Computed values

Task: estimate the r2SCAN with semicore states result for an O atom (bonded to 1 In and 2 Ga at 1.87 to 2.16 Å) (the lower in coupling of 2 such) in amorphous indium gallium oxide with an atomic In:Ga ratio of 1:5 (quenched sample no. 7, free of defects) (remark: such values missed their lab check; a learned potential made the glass).
Answer: ¹⁷O NMR quadrupolar coupling parameter C_Q -5.44 MHz

Task: estimate the binary-encounter-Bethe (BEB) theory on G0W0 levels//ωB97X-D3(BJ) result for gaseous HfCl4(PMe3) (name: tetrachloro(trimethylphosphine)hafnium) (remark: not checked against measurements).
Answer: Maxwellian-averaged ionization rate coefficient at an electron temperature of 2 eV 6.4e-16 m³/s, Maxwellian-averaged ionization rate coefficient at an electron temperature of 3 eV 6e-15 m³/s, Maxwellian-averaged ionization rate coefficient at an electron temperature of 5 eV 4.2e-14 m³/s and Maxwellian-averaged ionization rate coefficient at an electron temperature of 10 eV 2.2e-13 m³/s

Task: estimate the harmonic transition-state theory on optB88-vdW//rev-vdW-DF2 result for cyclo[CH2CH2CH2CH2CH2]* → cyclo[CH2CH2CH2CH2CH]* + H* on the Sc/Si-terminated ScSi(010) surface (axes c < a < b) (remark: the same calculation in rev-vdW-DF2 missed its lab check on barriers).
Answer: log₁₀ of the forward rate constant kf (s⁻¹) at 200 °C 3.4, log₁₀ of the forward rate constant kf (s⁻¹) at 300 °C 5.0, log₁₀ of the forward rate constant kf (s⁻¹) at 400 °C 6.2, lg(k_rev/s⁻¹) at 300 °C, site-normalised, unit coverages 2.6 and log10 of the reactive sticking probability at 300 °C -6.7

Task: estimate the TASK on r2SCAN geometries result for P6_3mc ZnO with a substitutional Lu_Zn concentration of 5.9×10²⁰ cm⁻³ (1.39% of Zn sites) (without spin-orbit coupling, periodic arrangement of neutral dopant atoms, undoped bulk r2SCAN cell dimensions) (remark: not checked against measurements).
Answer: Fermi level position above the CBM (pristine host, same electron density, compensating jellium) 0.793 eV

Task: estimate the r2SCAN on HSE06 geometries result for the Sc_Hf-S_O complex in monoclinic HfO2 (P21/c) (charge 0, spin 1/2, on the O site with 3 Hf at a mean 2.08 Å, about C1 symmetry, nucleus: Sc with 6 O at 2.06 to 2.39 Å and 1 S at 2.41 Å, part of the defect, 2.41 Å from the atom with the most spin) (remark: this charge is never the stable one).
Answer: Voronoi atomic spin population ρ 0.018 electrons

Task: estimate the DFT-LDA result for the SnSSe/ZrS2 heterobilayer (SnSSe on top, ordered S-Sn-Se from the bottom) at the midpoint between the AbC AcB and AbC BaC stackings (atomic planes listed from the bottom, A/B/C for anions, layers strained to share one in-plane unit cell) (remark: not checked against measurements).
Answer: ΔE vs. AbC AcB stacking 22.90 meV per unit cell, distance from the top atomic plane of the lower layer to the bottom atomic plane of the upper layer 2.919 angstrom and potential step ΔV (upper minus lower vacuum) 320.3 mV

Q: What does hybrid DFT (HSE06) give for Al-doped wurtzite ZnO with Al on 4.17% of cation sites and charge-compensating vacancies on 2.08% of cation sites (0 GPa, Zn45Al2O48 quasirandom supercell, single configuration) (remark: not checked against measurements)?
A: The ε⊥^S (static, E ⊥ c) is 8.14 and the static dielectric tensor component ε33 at fixed strain is 8.99.

Q: What does hybrid DFT (HSE06) give for F_O in amorphous In-Ga oxide (In:Ga = 1:1) (first shell of the O site before the defect is introduced: Ga at 1.83 Å, In at 2.11 and 2.16 Å) (remark: a learned potential made the glass; not checked against measurements; one site in one model)?
A: The Fermi level, counted upwards from the conduction band minimum, at which the ion takes two electrons and parts into a neutral O vacancy and a distant ion (charge +1) is 0.64 eV.

Q: What does one-shot HSE06 on r2SCAN+rVV10 orbitals and geometries give for a free-standing (10-10) film of 6 cation layers cut from wurtzite (P63mc) GaN (2×1 cell, bare, doped with 1 Y for Ga per 33 Å² cell, dopants in the outermost cation layer) (remark: not checked against measurements)?
A: The solution energy (taking up rock-salt YN and giving off wurtzite GaN) is 0.293 eV per Y.

Q: What does HISS give for V_O in wurtzite BeO (spin state with total moment 0 μB for defect charge -2 and 1 μB for defect charge -3) (remark: a lower electronic state was found; one charge is never the lowest (negative U); one vibration describes it poorly; such values missed their lab check)?
A: The HR factor, q = -2, starting at the q = -3 geometry is 29, the effective mode energy in charge state -2, one-dimensional -2/-3 configuration coordinate is 77 meV, the HR factor, q = -3, starting at the q = -2 geometry is 24, the effective mode energy in charge state -3, one-dimensional -2/-3 configuration coordinate is 52 meV and the emission FWHM at 0 K for hole capture in charge state -3 is 0.72 eV.

Q: What does HSE06//r2SCAN+rVV10 give for the removal of one surface atom as SiCl(g) on Cl-substituted H/4H-SiC(0001) (one H atop each outermost Si, 6.1 H per nm² replaced) (surface unit cell of 0.98 nm²) (remark: not checked against measurements; an upper bound; on the hexagonally stacked one of this polytype's two terraces)?
A: The removal energy of the most easily removed site found, with surface species providing any ligands is 9.01 eV.

Task: estimate the HISS result for an interstitial H atom close to the interface of amorphous SiO2 with single-layer MoS2 (0.4 Å on the monolayer MoS2 side of interface 1, bonded to 1 oxygen at charge +1 but to 1 sulfur at charge -1) (remark: one site in one model; includes a wider rearrangement of the stack; its depth differs with its charge; the same calculation in HSE06 missed its lab check).
Answer: effective correlation energy U (negative for negative-U behavior), charge state 0 0.27 eV

Task: estimate the HSE06 ΔSCF on r2SCAN+rVV10 geometries result for a surface Ga atom (bonded to 3 O, and to F of the adsorbate; 0.2 Å below the adsorbate-free surface's top heavy atom; one of 2 alike) beside reacted MoF6 (split into F4Mo (on Ga and O) and 2 × F (on Ga)) on beta-Ga2O3 (010) (clean surface) (0.73 nm⁻² coverage) (remark: its lab check passed, but had no case like this; the surface is metastable, as it has a lower form; its calibration, in a metal, may not carry over; other products may be lower).
Answer: BE(Ga 2p3/2) relative to E_vac of the surface prior to adsorption (single-line experimental calibration) 1123.48 eV

Q: What does RPBE//r2SCAN+rVV10 give for the reaction Sn* + 4 F* + 2 NMe3(g) → Sn vacancy + SnF4(NMe3)2(g) at a top Sn atom (originally bonded to 6 F) on (001) SnF4 surface (surface unit cell of 1.65 nm²) (remark: not checked against measurements)?
A: The ΔE_rxn per atom removed (overall reaction) is -0.03 eV.

Task: estimate the optB88-vdW//rev-vdW-DF2 result for the F-transfer step from adsorbed CF3 to the Pt(111) surface, CF3* → CF2* + F* (remark: not checked against measurements).
Answer: energy change of the surface reaction, each species adsorbed on its own 0.67 eV

Task: estimate the result of a collision-limit estimate on r2SCAN-D4//PBE0-D3(BJ) for the gas-phase reaction AlMeCl2 → AlCl2 + Me (remark: not checked against measurements).
Answer: upper-bound log10 k(p→∞) at 200 °C, with k in s⁻¹ -18.2, upper-bound log10 k(p→∞) at 300 °C, with k in s⁻¹ -11.9 and upper-bound log10 k(p→∞) at 400 °C, with k in s⁻¹ -7.6

Q: What does HSE06 on r2SCAN geometries give for the nearest metal to an H on metal at an O vacancy holding one H (charge -1; with two electrons trapped on metals) in a-In–Ga–Zn–O with cation ratio In:Ga:Zn = 2:3:1 (remark: such values missed their lab check, which had only other elements; a learned potential made the glass; most sites are probably less stable than at charge +1)?
A: The 5-site mean of the magnitude of C_Q = eQV_zz/h for In-115 where the atom in question is In is 345 MHz, the ¹¹⁵In C_Q magnitude (min. of 5 In sites) is 198 MHz, the largest ¹¹⁵In NMR quadrupolar coupling magnitude C_Q among 5 sites where the atom in question is indium is 471 MHz and the 1σ variation over 5 In sites in the unsigned ¹¹⁵In NMR quadrupolar coupling C_Q is 99 MHz.

Task: estimate the DFT (r2SCAN) result for wurtzite ZnS with Cd on 16.7% of the cation sites (stress-free, one quasi-random Zn40Cd8S48 cell, single domain) (remark: not checked against measurements).
Answer: C11 117 GPa, C12 57 GPa, C13 45 GPa, C33 138 GPa and C44 26 GPa

Task: estimate the r2SCAN+rVV10 on rev-vdW-DF2 geometries result for an ordered monolayer of the carboxylic acid C5H10O2 (R-COOH → RCOO* + H*, R = butyl, H* on a surface anion) on uncoated GaN(10-10) substrate (molecular coverage 4.06 nm⁻², 2 per periodic cell) (remark: this kind of calculation missed its lab check; such changes were mostly too negative).
Answer: work function shift ΔΦ on coating (vacuum-level step, excluding band bending) -0.89 eV

Q: What does transition-state theory with Eckart tunneling on PBE0-D3(BJ)//ωB97X-D3(BJ) (ωB97X-V for some structures) give for the silyl-transfer reaction MoOF4 + SiH2Cl2 → MoO(SiHCl2)F3 + HF in the gas phase (remark: not checked against measurements)?
A: The log10(k∞/cm³ molecule⁻¹ s⁻¹) at 100 °C is -39.1, the log10(k∞/cm³ molecule⁻¹ s⁻¹) at 200 °C is -33.9, the log10(k∞/cm³ molecule⁻¹ s⁻¹) at 300 °C is -30.4 and the log10(k∞/cm³ molecule⁻¹ s⁻¹) at 400 °C is -27.9.

Q: What does LAK on r2SCAN geometries give for an O atom (bonded to 2 In and 1 Ga; to 3 In and 1 Ga without the defect; 2.12 Å from the defect) at an O vacancy (charge +2; the missing O was bonded to 2 In, 1 Ga and 1 Zn; nearest metals In at 2.4 Å, In at 2.5 Å, Ga at 2.6 Å, Zn at 2.9 Å and Zn at 3.0 Å) in a-In–Ga–Zn–O with cation ratio In:Ga:Zn = 3:2:1 (remark: such values missed their lab check; a learned potential made the glass)?
A: The ¹⁷O NMR quadrupolar coupling parameter C_Q is 5.17 MHz.

Task: estimate the DFT (r2SCAN) result for an O atom (bonded to 3 Ga; to 2 Ga and 1 Zn without the defect; 3.67 Å from the defect) at an O vacancy holding one H (charge -1; as H on metal; the missing O was bonded to 2 Ga and 2 Zn; nearest metals Ga at 1.8 Å, Zn at 2.1 Å, Zn at 2.1 Å, Ga at 2.4 Å and Ga at 3.3 Å) in amorphous gallium zinc oxide with an atomic Ga:Zn ratio of 2:1 (remark: not checked against measurements; a learned potential made the glass; metals trap two of the electrons; includes a lasting rearrangement of the glass; without the cell's charged background, about 0.2 eV higher per unit of positive charge; with the core hole its sign may differ).
Answer: initial-state oxygen 1s core-electron binding energy minus its mean value in the film without defects -0.41 eV and initial-state O 1s core-level binding energy shift relative to the same atom in the defect-free structure -0.09 eV

Task: estimate the transition-state theory on r2SCAN+rVV10 result for the reaction Si-CH3 + HBr → Si-Br + CH4 of one molecule with one Si-CH3 bond in organosilicate glass (SiCOH) with one methyl group to three Si (modelled as Si30C10O55H30) (at one 1.83 Å bond picked as typical, with the attacked Si bonded to 3 O and 1 C, and the leaving C to 3 H and 1 Si at angles of 109°, 111° and 112° to the bond) (remark: not checked against measurements; the glass is a bond-switching model; may be several orders of magnitude too high; no tunnelling or back reaction).
Answer: log10 rate coefficient (s⁻¹, molecule already at the bond, 25 °C) -20.2 and log10 of the reaction rate per bond in s⁻¹ at 25 °C, in equilibrium with the gas at 1 bar -24.5

Task: estimate the DFT (r2SCAN) result for an O vacancy with added 2 H near the interface of monoclinic HfO2(001) on amorphous SiO2 (0.2 Å into the monoclinic HfO2 from interface 1) (remark: one site in one model; the defect moves or rebonds away from this site; a nearby site is lower; a lower state of another sort isn't counted; includes a wider rearrangement of the stack; not checked against measurements).
Answer: Eb relative to 2 free H atoms (positive if bound), at fixed charge q = +2 4.25 eV